We ran r²SCAN+rVV10 on a vacuum-separated HfO2 (110) slab containing 3 cation planes and constructed from the non-centrosymmetric orthorhombic structure (space group Pca2_1) (polar axis c, bare) (remark: not checked against measurements; it may have no barrier to the lower form; only metastable) and found that its longitudinal surface stress along the 5.04 Å edge of the surface cell (negative if compressive) is -1.73 N/m, its surface stress perpendicular to the 5.04 Å cell edge (tensile positive) is 3.74 N/m and its abs. shear surface stress (along the 5.04 Å cell axis) is 0.58 N/m.
We ran r²SCAN+rVV10 on a vacuum-separated Hf0.5Zr0.5O2 (100) slab containing 6 cation planes and constructed from the non-centrosymmetric orthorhombic structure (space group Pca2_1) (polar axis c, Hf and Zr in alternate planes, with 4 H2O taken up on each face per 26 Å² cell) (remark: not checked against measurements) and found that its longitudinal surface stress along the 5.04 Å edge of the surface cell (negative if compressive) is -0.04 N/m, its surface stress perpendicular to the 5.04 Å cell edge (tensile positive) is -1.88 N/m and its abs. shear surface stress (along the 5.04 Å cell axis) is 0.39 N/m.